Simulation summary

Within DFT (PBEsol), Rb2HgGeSe4(001) surface (I-42m) (10.4 Å thin film) is found to have a surface energy of 0.61 J/m2. Within r²SCAN+rVV10, Li3BrI2(010) surface (Imm2) (13.1 Å thin film) is found to have a surface energy of 0.23 J/m2. Ta5Mo(010) surface (Cmmm) (6.9 Å thin film) was studied in DFT (PBEsol), where its surface energy equals 2.73 J/m2. Al5P2As3(100) surface (C2) (4.4 Å thin film) was studied in HSE06 hybrid DFT, where its surface energy equals 1.60 J/m2. CaMgGa2(110) surface (Fm-3m) (7.3 Å thin film) was studied in DFT (PBEsol), where its surface energy equals 0.78 J/m2. Within CHGNet 0.3.0 (machine-learned potential), the (010) surface of Cr4Ni (Fmmm) (5.8 Å film) is found to have a surface energy of 2.22 J/m2. Within HSE06 hybrid DFT, the (010) surface of LuSeO3F (P21/m) (13.8 Å film) is found to have a surface energy of 0.43 J/m2. Mg3SSe2(001) surface (Immm) (11.4 Å thin film) was studied in HSE06 hybrid DFT, where its surface energy equals 0.69 J/m2. Within HSE06 hybrid DFT, LiPdH(110) surface (P4/mmm) (3.9 Å thin film) (remark: doubtful: it includes the strain energy of another functional's geometry) is found to have a surface energy of 0.88 J/m2. Within PET-MAD-S 1.6 (machine-learned potential), CaAuGa(110) surface (C2/m) (7.8 Å thin film) is found to have a surface energy of 1.23 J/m2. The (010) surface of InGeTe3 (P21/m) (10.6 Å film) was studied in SOGGA (remark: doubtful: it includes the strain energy of another functional's geometry), where its surface energy equals 0.37 J/m2. Within PET-OMat-S (machine-learned potential), Sc5IrPt4(110) surface (P4/mmm) (9.3 Å thin film) is found to have a surface energy of 1.16 J/m2.